Simulation summary

ωB97M-V//ωB97X-D3(BJ) run on the gas-phase dissociation HCOF⁻ → FCO + H⁻ (remark: not checked against measurements; the ion is at best metastable) finished: dissociation energy at 0 K = 2.93 eV
ωB97M-V//ωB97X-D3(BJ) run on gas-phase dissociation Ir(MeCp)(C4H6)⁻ (rearranged) → Ir(MeCp)⁻ + 1,3-C4H6, ligand: butadiene (remark: not checked against measurements; the ion is at best metastable) finished: dissociation energy at 0 K = 2.91 eV
ωB97M-V//ωB97X-D3(BJ) run on the gas-phase dissociation tBu⁺ → Me2C=CH2 + H⁺, parent molecule: tert-butyl radical (remark: not checked against measurements) finished: dissociation energy at 0 K = 8.36 eV
ωB97M-V//ωB97X-D3(BJ) run on gas-phase dissociation SnCl4(PMe3)⁺ (in loosely held pieces) → SnCl4 + PMe3⁺ (remark: not checked against measurements) finished: dissociation energy at 0 K = 0.38 eV
ωB97M-V//ωB97X-D3(BJ) run on the gas-phase dissociation CrOBr3⁻ → CrBr3⁻ + O (remark: not checked against measurements; unsure, as CCSD(T) disagrees) finished: dissociation energy at 0 K = 4.22 eV
ωB97M-V//ωB97X-D3(BJ) run on gas-phase dissociation LaCl2(SMe)⁻ → LaCl(SMe)⁻ + Cl (remark: not checked against measurements) finished: dissociation energy at 0 K = 5.56 eV
ωB97M-V//ωB97X-D3(BJ) run on gas-phase dissociation SiMe2(SMe)⁻ → SiMe2 + SMe⁻ (remark: not checked against measurements) finished: dissociation energy at 0 K = 2.14 eV
ωB97M-V//ωB97X-D3(BJ) run on reaction CoF2(OH)⁺(g) → CoF2(g) + OH⁺(g) (remark: not checked against measurements; a ground state's spin is unsure) finished: dissociation energy at 0 K = 3.40 eV
ωB97M-V//ωB97X-D3(BJ) run on gas-phase H atom loss from ZrH⁺ to form Zr⁺ (remark: not checked against measurements; an atom's spin-orbit lowering may be too small) finished: dissociation energy at 0 K = 2.64 eV
ωB97M-V//ωB97X-D3(BJ) run on MoHCl⁻ formation by gas-phase elimination of atomic Cl from MoHCl2⁻ (remark: not checked against measurements) finished: dissociation energy at 0 K = 4.64 eV
ωB97M-V//ωB97X-D3(BJ) run on loss of NH2 from gas-phase MoO(NH2)2⁺ to form MoO(NH2)⁺ (remark: not checked against measurements) finished: dissociation energy at 0 K = 4.11 eV
ωB97M-V//ωB97X-D3(BJ) run on gas-phase dissociation Hf(MeCp)2⁻ → Hf(MeCp) + MeCp⁻ (remark: not checked against measurements; more diffuse functions might bind the anion more) finished: dissociation energy at 0 K = 2.95 eV